Computed values

Task: estimate the DD-RSH-CAM result for Zn on Ge's site in diamond-cubic Ge in Fd-3m.
Answer: r_min(Zn–Ge), charge state q = 0 2.38 Å, distance of the Zn atom from the lattice site, charge 0 0.03 Å, r_min(Zn–Ge), charge state q = -1 2.38 Å, distance of the Zn atom from the lattice site, charge -1 0.04 Å, r_min(Zn–Ge), charge state q = -2 2.38 Å and distance of the Zn atom from the lattice site, charge -2 0.05 Å